OSG network (SiCOH) of composition Si27C18O45H54 with 1.5 silicon atoms per CH3 group, one H2 molecule, diffusion bottleneck in a single cell, its center 2.01 Å from the closest atom of the guest-free glass, closest contact d(H···H) = 2.38 Å; PBE0-D3(BJ) on r2SCAN+rVV10 geometries (remark: not checked against measurements; the glass is a bond-switching model; the top is approximate, as no saddle converged); overall permeation barrier along the optimal minimum-energy path (MEP) through the glass, referenced to the isolated gas species: -0.02 eV; migration barrier from the lowest-energy site to the highest saddle point on the most favorable path through the glass: 0.09 eV
a-SiOCN (11 at.% H, Si40O40N18C10H14 supercell), one CO molecule, at one cell's bottleneck, in a ring of 9 Si, 2 C, 4 N and 3 O atoms, centred 1.94 Å from the nearest atom of the undisturbed glass, closest contact C to H 2.32 Å; r2SCAN on r2SCAN+rVV10 geometries (remark: not checked against measurements; the glass is a bond-switching model; for the intact gas, which may also react with the glass); overall permeation barrier along the optimal minimum-energy path (MEP) through the glass, referenced to the isolated gas species: 1.26 eV; migration barrier from the lowest-energy site to the highest saddle point on the most favorable path through the glass: 1.41 eV
amorphous SiO2 of ordinary density, built by bond switching, one triplet O2 molecule; r2SCAN+rVV10 (remark: this method missed its lab check on average over such films; the glass is a bond-switching model; the search can miss sites where the gas takes an electron or reacts); gas permeation barrier, taken as the maximum insertion energy along the easiest path through the glass with respect to the free gas (median of 5 supercells): 0.40 eV; ZPE-corrected permeation barrier (highest point on the lowest-barrier path through the glass, relative to the free gas, median of 5 cells): 0.46 eV
organosilicate glass (SiCOH) with one methyl group to each Si (modelled as Si22C22O33H66), one H2 molecule; r2SCAN on r2SCAN+rVV10 geometries (remark: not checked against measurements; the glass is a bond-switching model); gas permeation barrier, taken as the maximum insertion energy along the easiest path through the glass with respect to the free gas (median of 5 supercells): 0.21 eV; median diffusion barrier over 5 cells (highest point on the lowest-barrier path through the glass, relative to the lowest-energy site): 0.24 eV
hydrogenated silicon-rich silicon nitride (SRN, a-SiN:H, H atomic fraction 13%) represented by Si52N56H16, one H2O molecule, bottleneck aperture in one simulation box, ringed by 8 Si and 6 N atoms, centered 1.73 Å from the closest atom of the empty glass, 1.19 Å H-to-H closest contact; r2SCAN on r2SCAN+rVV10 geometries (remark: not checked against measurements; the glass is a bond-switching model; for the intact gas, which may also react with the glass); overall permeation barrier along the optimal minimum-energy path (MEP) through the glass, referenced to the isolated gas species: 4.43 eV; migration barrier from the lowest-energy site to the highest saddle point on the most favorable path through the glass: 4.82 eV
a-SiBCN (8 at.% H, Si28B24N54C8H10 supercell), one H2 molecule, bottleneck in one amorphous cell, ringed by 8 Si, 3 B and 11 N atoms, centred 1.91 Å from the closest atom of the unperturbed matrix, shortest contact d(H–H) = 1.86 Å; r2SCAN on r2SCAN+rVV10 geometries (remark: not checked against measurements; the glass is a bond-switching model; for the intact gas, which may also react with the glass); overall permeation barrier along the optimal minimum-energy path (MEP) through the glass, referenced to the isolated gas species: 0.41 eV; migration barrier from the lowest-energy site to the highest saddle point on the most favorable path through the glass: 0.49 eV
a-SiO2 with OH:Si = 1:6 (Si36O75H6 cell), one CO2 molecule, at the migration bottleneck of one glass model, inside a ring with 9 Si and 9 O members, centred 1.22 Å from the nearest atom before gas insertion, tightest contact 2.44 Å from guest C to host O; r2SCAN on r2SCAN+rVV10 geometries (remark: not checked against measurements; the glass is a bond-switching model; a lower path may be missing); overall permeation barrier along the optimal minimum-energy path (MEP) through the glass, referenced to the isolated gas species: 1.52 eV; migration barrier from the lowest-energy site to the highest saddle point on the most favorable path through the glass: 1.73 eV
BPSG with an atomic ratio B:P:Si = 3:2:14 (modeled as Si28B6P4O75), one Xe atom, bottleneck of one cell, ring = 5 Si + 2 B + 7 O, d(bottleneck center–nearest atom) = 2.01 Å in the unperturbed host, guest–host d_min = 2.71 Å for Xe···O; rev-vdW-DF2 on r2SCAN+rVV10 geometries (remark: not checked against measurements; the glass is a bond-switching model; bonds of the glass change; counted from a lower form of the glass); overall permeation barrier along the optimal minimum-energy path (MEP) through the glass, referenced to the isolated gas species: 3.45 eV; migration barrier from the lowest-energy site to the highest saddle point on the most favorable path through the glass: 3.49 eV